Within PBEsol, Si: silicon with 1 As added and 3 Si removed, in charge state −1, structure 69b827 is found to have an energy from the start of -0.28 eV.